{"compound": "La₄AsTe₇", "space_group": "P4̄m2, #115", "method": "SG4", "volume per atom [Å^3/atom]": 29}